Compound & Symmetry & System & Functional & Remark & Highest zone-center phonon [cm-1] \\
\hline
CdLaLuSiO6 & #146 & in the MgLaLuSiO6 lattice & r2SCAN meta-GGA & without LO-TO splitting & 858 \\
Sn2S2SeTe & #156 & - & HSE06+D3(BJ) & without LO-TO splitting & 330 \\